DFT results

Calculations on Zn7SeTe6 (space group R-3m) with LDA yield a ΔEf of -0.20 eV atom⁻¹.
With PET-OMat-S (machine-learned potential), we obtain for Fe2CoMnB4 (space group Pm) (remark: without LO-TO splitting) a maximum zone-center phonon frequency (no LO-TO splitting) of 745 cm^-1.
Calculations on Pb2SbTaO6 (space group Amm2) with LDA yield a directionally averaged hole effective mass (harmonic mean) of 0.472 m₀.
Calculations on CdHgSeTe (space group P3m1) with PET-OMAD-S (machine-learned potential) yield a C44 of 10.51 GPa, an isotropic Poisson ratio (VRH) of 0.373, a longitudinal sound velocity vl (polycrystalline) of 3.003 km/s, a transverse sound velocity vt of the polycrystalline aggregate of 1.353 km/s and a Debye characteristic temperature from elastic data of 144.0 K.